Calculations on Zn2PN3 (Cmc21) (-1% biaxial strain in the (010) plane) with DFT (PBEsol) yield an energy relative to the unstrained cell of 2.363 meV/atom and a mean in-plane stress, positive in tension of -3.663 GPa.

With DFT (PBEsol), we obtain for antifluorite K$_{2}$Te (uniaxial [001] strain of +4.5%) an energy relative to the unstrained cell of 5.206 meV/atom and a uniaxial stress, positive in tension of 0.867 GPa.

Calculations on Al2NP (R3m) (-2.4% biaxial strain in the (0001) plane) with rev-vdW-DF2 yield an energy relative to the unstrained cell of 12.26 meV/atom and a mean in-plane stress, positive in tension of -5.166 GPa.

With PET-OMAD-S (machine-learned potential), we obtain for C (Fd-3m) (+4.5% shear strain between [110] and [001]) an energy relative to the unstrained cell of 19.32 meV/atom and a shear stress of 24.90 GPa.

Calculations on β-Al$_{2}$TiO$_{5}$ ((100) biaxial strain, ε = +0.75%) with rigid-ion Morse (force field) (remark: doubtful: it relaxed to a cell whose proportions differ from the given one's by over 8%) yield an energy relative to the unstrained cell of 0.708 meV/atom and a mean in-plane stress, positive in tension of 1.443 GPa.

Calculations on WO3 (Pm-3m) (+2.4% biaxial strain in the (111) plane) with SevenNet-l3i5 (machine-learned potential) yield an energy relative to the unstrained cell of 13.27 meV/atom and a mean in-plane stress, positive in tension of 6.124 GPa.

With MACE-MPA-0 (machine-learned potential), we obtain for AcCuOTe (P4/nmm) ((001) biaxial strain, ε = +1%) an energy relative to the unstrained cell of 1.661 meV/atom and a mean in-plane stress, positive in tension of 1.210 GPa.

With DFT (r2SCAN), we obtain for HfSiO4 (I41/amd) (-2% biaxial strain in the (110) plane) an energy relative to the unstrained cell of 9.807 meV/atom and a mean in-plane stress, positive in tension of -7.376 GPa.

With EAM (force field), we obtain for α-Ta (strained +2.25% in shear between [110] and [001]) an energy relative to the unstrained cell of 2.489 meV/atom and a shear stress of 1.982 GPa.

With MACE-MPA-0 (machine-learned potential), we obtain for the cesium scandium aluminum telluride Cs$_{2}$ScAlTe$_{4}$ (C2) ((001) biaxial strain, ε = +2%) an energy relative to the unstrained cell of 1.760 meV/atom and a mean in-plane stress, positive in tension of 0.287 GPa.

With PET-MAD-S 1.6 (machine-learned potential), we obtain for ZnGa2STe2Se (P1) (-0.8% biaxial strain in the (100) plane) an energy relative to the unstrained cell of 0.843 meV/atom and a mean in-plane stress, positive in tension of -0.628 GPa.

With BEEF-vdW, we obtain for AlBN$_{2}$ (Pmn2$_{1}$) ((001) biaxial strain, ε = -1.5%) an energy relative to the unstrained cell of 7.105 meV/atom and a mean in-plane stress, positive in tension of -9.270 GPa.

With DFT (r2SCAN), we obtain for the potassium calcium chloride K$_{2}$CaCl$_{4}$ (C2/m) ((010) biaxial strain, ε = +2%) an energy relative to the unstrained cell of 2.721 meV/atom and a mean in-plane stress, positive in tension of 0.732 GPa.

Calculations on NaGeCl$_{3}$ (R3c) ((0001) biaxial strain, ε = +0.75%) with DFT (r2SCAN) yield an energy relative to the unstrained cell of 0.154 meV/atom and a mean in-plane stress, positive in tension of 0.110 GPa.

Calculations on Ga5Al2SbAs6 (R3m) (+3% uniaxial strain along [11-20]) with DFT (PBEsol) yield an energy relative to the unstrained cell of 6.115 meV/atom and a uniaxial stress, positive in tension of 2.793 GPa.

With DFT (r2SCAN), we obtain for the copper mercury indium selenide CuHg$_{2}$InSe$_{4}$ (I-4) ((001) biaxial strain, ε = -0.5%) an energy relative to the unstrained cell of 0.197 meV/atom and a mean in-plane stress, positive in tension of -0.244 GPa.

Calculations on Ag2CdI4 (I-42m) (+2.4% biaxial strain in the (100) plane, other dimensions held) with OFR2 yield an energy relative to the unstrained cell of 3.274 meV/atom and a mean in-plane stress, positive in tension of 0.706 GPa.

Calculations on the titanium zirconium nickel antimonide Ti$_{2}$ZrNi$_{4}$Sb$_{4}$ (I-42m) (strained +4.5% in shear between [100] and [001]) with PET-OMat-S (machine-learned potential) yield an energy relative to the unstrained cell of 6.375 meV/atom and a shear stress of 2.358 GPa.

Calculations on L10 VIr (P4/mmm) ((100) biaxial strain, ε = +1%) with MACE-MPA-0 (machine-learned potential) yield an energy relative to the unstrained cell of 4.468 meV/atom and a mean in-plane stress, positive in tension of 5.058 GPa.

Calculations on CsCl-type RhIn ((110) biaxial strain, ε = +1.6%) with PET-OMat-S (machine-learned potential) yield an energy relative to the unstrained cell of 5.399 meV/atom and a mean in-plane stress, positive in tension of 3.050 GPa.

Calculations on ordered Mg$_{0.5}$Cd$_{0.5}$S (R3m) ((0001) biaxial strain, ε = +0.75%) with PBEsol+D3(BJ) yield an energy relative to the unstrained cell of 0.754 meV/atom and a mean in-plane stress, positive in tension of 0.719 GPa.

With DFT (r2SCAN), we obtain for AlGa$_{2}$PAs$_{2}$ (I-4m2) (uniaxial [100] strain of +2%) an energy relative to the unstrained cell of 3.445 meV/atom and a uniaxial stress, positive in tension of 2.472 GPa.

Calculations on AlGaNP (P1) (uniaxial [100] strain of +0.75%) with DFT (PBEsol) yield an energy relative to the unstrained cell of 0.243 meV/atom and a uniaxial stress, positive in tension of 0.720 GPa.

Calculations on GaAlN2 (R3m) (+1% biaxial strain in the (10-10) plane) with PET-OMat-S (machine-learned potential) yield an energy relative to the unstrained cell of 2.650 meV/atom and a mean in-plane stress, positive in tension of 3.756 GPa.

With r²SCAN+rVV10, we obtain for the scandium thallium tin bromide ScTlSnBr$_{6}$ (P312) (uniaxial [1-100] strain of +1.5%) an energy relative to the unstrained cell of 0.177 meV/atom and a uniaxial stress, positive in tension of 0.116 GPa.

With DFT (PBEsol), we obtain for the rubidium gold chloride Rb$_{2}$AuCl (Cmcm) (uniaxially strained by +2.4% along [010], zero transverse strain) an energy relative to the unstrained cell of 1.518 meV/atom and a uniaxial stress, positive in tension of 0.543 GPa.

With MEAM (force field), we obtain for zincblende AlN (uniaxially strained by -3% along [110], zero transverse strain) an energy relative to the unstrained cell of 11.00 meV/atom and a uniaxial stress, positive in tension of -11.74 GPa.

With DFT (PBEsol), we obtain for intermetallic InAuNiSn (P3m1) (+1.5% biaxial strain parallel to (11-20), zero out-of-plane strain) (remark: doubtful) an energy relative to the unstrained cell of 6.436 meV/atom.

Calculations on intermetallic Mo$_{2}$RhCo (Pmmm) (uniaxial [001] strain of +3.6%) with PET-MAD-S 1.6 (machine-learned potential) yield an energy relative to the unstrained cell of 16.39 meV/atom and a uniaxial stress, positive in tension of 10.66 GPa.

With MS1, we obtain for herzenbergite (SnS) (-2.25% biaxial strain parallel to (001), zero out-of-plane strain) (remark: doubtful: the cell may not be fully relaxed) an energy relative to the unstrained cell of 5.665 meV/atom and a mean in-plane stress, positive in tension of -1.737 GPa.

With r²SCAN+SOC, we obtain for BSi$_{2}$As (I-42d) ((100) biaxial strain, ε = +0.5%) an energy relative to the unstrained cell of 0.593 meV/atom and a mean in-plane stress, positive in tension of 1.163 GPa.

With DFT (PBEsol), we obtain for Mg3BN3 (P4/mmm) (+1.2% shear strain between [110] and [001]) an energy relative to the unstrained cell of 0.101 meV/atom and a shear stress of 0.255 GPa.